Calculated properties

Q: What does MACE-MPA-0 (machine-learned potential) give for Y-site Ti in orthorhombic YCo2Ga2 (Cmme) (1 in 6)?
A: The substitution energy is 1.43 eV.